DFT results

Experiment gives WAlO4 (C2/m) a density of 7.69 g/cm³ (single crystal). r2SCAN+U+rVV10 predicts that WAlO₄ [C2/m] has a density of 7.72 g/cm³ and an energy above competing phases of -30 meV/atom. r2SCAN meta-GGA gives InYO₂ [P3m1] (spin polarisation off) a density of 5.61 g/cm³, a cohesive energy of 5.59 eV/atom and a states at Fermi level of 0.105 per eV per atom.